Simulation summary

diamond cubic Si in Fd-3m, cubic, Te–S complex (Te_{Si}–S_{Si}), charge +2, C3v symmetry / PBEsol at r2SCAN's lattice / ⟨d(S–Si)⟩ (defect S, 3 neighbors, 64-site cell, 1 k-point): 2.292 Å
4H-CSi in P63mc, hexagonal, vacancy–S complex (V_{C}–S_{C}), 4H polytype, charge 0, C1 symmetry / PBEsol at r2SCAN's lattice (remark: the structure may be metastable in r2SCAN) / average distance between the defect S atom and 3 neighboring Si atoms: 2.173 Å